Computed values

Within HSE06 (relaxed in HSE06), N on O's site in amorphous InGaZnO4 of low density (5.24 g/cm³) (mean over sites) (remark: a learned potential made the glass; not checked against measurements, and a related check on crystals missed) is found to have a ΔE_rxn of O vacancy filling (½N2 reference, charge 0 → -1, E_F = E_C, negative when favored) of 0.21 eV and a ΔE_rxn of O vacancy filling (½N2 reference, charge +2 → -1, E_F = E_C, negative when favored) of -0.31 eV.